{"compound": "La2SiZn", "space_group": "P21/m", "system": "C_i⁰, 32-atom cell, chemical potentials of the pure elements", "method": "r2SCAN+rVV10", "formation energy E_f [eV]": 0.50}
{"compound": "C2HfW2", "space_group": "R-3m", "system": "W_i⁰, 35-atom cell, chemical potentials of the pure elements", "method": "HSE06", "remark": "doubtful: it includes the strain energy of another functional's geometry", "formation energy E_f [eV]": 6.74}
{"compound": "LaMg10Pd2", "space_group": "P-1", "system": "V_Mg⁰ (10-fold site), 26-atom cell, chemical potentials of the pure elements", "method": "r2SCAN", "formation energy E_f [eV]": 0.98}
{"compound": "ordered Ga0.375Al0.625P", "space_group": "R3m", "system": "V_Ga⁰ (site 3 of 3), 48-atom cell, chemical potentials of the pure elements", "method": "r2SCAN", "formation energy E_f [eV]": 5.01}
{"compound": "BaBi2Mg2", "space_group": "I4/mmm", "system": "V_Bi⁰, 45-atom cell, chemical potentials of the pure elements", "method": "rev-vdW-DF2", "remark": "doubtful: it includes the strain energy of another functional's geometry", "formation energy E_f [eV]": 2.25}
{"compound": "Au2ORb4", "space_group": "C2/m", "system": "V_Au⁰, 35-atom cell, chemical potentials of the pure elements", "method": "r2SCAN+D3(BJ)-ATM", "remark": "doubtful: it includes the strain energy of another functional's geometry", "formation energy E_f [eV]": 0.62}
{"compound": "ordered ZrIn0.5Al0.5", "space_group": "P4/mmm", "system": "Al_In⁰, 32-atom cell, chemical potentials of the pure elements", "method": "MACE-MPA-0 (machine-learned potential)", "formation energy E_f [eV]": -0.08}
{"compound": "Hf2MgO5", "space_group": "Cmc21", "system": "V_O⁰ (site 3 of 5), 32-atom cell, chemical potentials of the pure elements", "method": "r2SCAN", "formation energy E_f [eV]": 6.89}
{"compound": "ordered In0.625Ga0.375Se0.875S0.125", "space_group": "P1", "system": "In_i⁰, 32-atom cell, chemical potentials of the pure elements", "method": "r2SCAN+D3(BJ)", "remark": "doubtful", "formation energy E_f [eV]": 1.50}
{"compound": "In4AsSb3", "space_group": "I-42m", "system": "neutral As vacancy, 32-atom cell, from the pure elements", "method": "r2SCAN", "remark": "doubtful", "formation energy E_f [eV]": 2.63}
{"compound": "Ni3Sn4", "space_group": "R-3m", "system": "V_Ni⁰ (next to 2 Ni and 6 Sn), 28-site supercell, μ_Sn at the Sn-rich limit", "method": "HSE06", "remark": "doubtful: it includes the strain energy of another functional's geometry", "formation energy E_f [eV]": 0.62}
{"compound": "F5Nb2", "space_group": "Im-3m", "system": "Nb_i⁰, 42-site supercell, μ_Nb at the Nb-rich limit", "method": "HSE06", "remark": "doubtful: it includes the strain energy of another functional's geometry", "formation energy E_f [eV]": 2.61}
{"compound": "Ca2Pd3Zn", "space_group": "R-3m", "system": "neutral Zn vacancy, 24-atom cell, from the pure elements", "method": "PBEsol", "formation energy E_f [eV]": 1.94}
{"compound": "CuTi3Zn2", "space_group": "P4/mmm", "system": "H_i⁰, 24-atom cell, chemical potentials of the pure elements", "method": "optPBE-vdW", "remark": "doubtful: it includes the strain energy of another functional's geometry", "formation energy E_f [eV]": -0.34}
{"compound": "AsPbRb", "space_group": "P63mc", "system": "V_As⁰, 24-atom cell, chemical potentials of the pure elements", "method": "LDA", "remark": "doubtful: it includes the strain energy of another functional's geometry", "formation energy E_f [eV]": 1.19}
{"compound": "La4O9Y2", "space_group": "Cm", "system": "V_La⁰ (site 1 of 4), 30-atom cell, chemical potentials of the pure elements", "method": "r2SCAN", "formation energy E_f [eV]": 13.31}
{"compound": "Ga5Ti5Zn2", "space_group": "C2/m", "system": "V_Zn⁰, 36-atom cell, chemical potentials of the pure elements", "method": "r2SCAN", "formation energy E_f [eV]": 1.29}
{"compound": "MoSi4TiW2", "space_group": "Pmm2", "system": "V_Ti⁰ (next to 6 Si, 2 Ti and 4 W), 32-atom cell, chemical potentials of the pure elements", "method": "HSE06", "remark": "doubtful: it includes the strain energy of another functional's geometry", "formation energy E_f [eV]": 2.21}
{"compound": "AuMg3Pt2", "space_group": "P4/mmm", "system": "Mg_Au⁰, 54-atom cell, chemical potentials of the pure elements", "method": "PET-OMat-S (machine-learned potential)", "formation energy E_f [eV]": 0.89}
{"compound": "Ca2Ga3SiZn4", "space_group": "P-4m2", "system": "V_Ca⁰, 30-atom cell, chemical potentials of the pure elements", "method": "HSE06", "remark": "doubtful: it includes the strain energy of another functional's geometry", "formation energy E_f [eV]": 3.17}
{"compound": "ordered Mg0.375Cd0.375Zn0.25O", "space_group": "C2/m", "system": "V_O⁰ (site 3 of 4), 32-atom cell, chemical potentials of the pure elements", "method": "r2SCAN+D3(BJ)", "formation energy E_f [eV]": 4.28}
{"compound": "GaLa2Ni4Si3", "space_group": "P-4m2", "system": "V_Si⁰ (4-fold site), 30-atom cell, chemical potentials of the pure elements", "method": "SevenNet-l3i5 (machine-learned potential)", "formation energy E_f [eV]": 2.21}
{"compound": "AgCuHf2", "space_group": "P4mm", "system": "B_i⁰, 32-atom cell, chemical potentials of the pure elements", "method": "SevenNet-l3i5 (machine-learned potential)", "formation energy E_f [eV]": 0.10}
{"compound": "Ga4In2P3Sb3", "space_group": "P3m1", "system": "Ga_P⁰ (next to 3 Ga and 1 In), 48-atom cell, chemical potentials of the pure elements", "method": "optPBE-vdW", "remark": "doubtful: it includes the strain energy of another functional's geometry", "formation energy E_f [eV]": 1.09}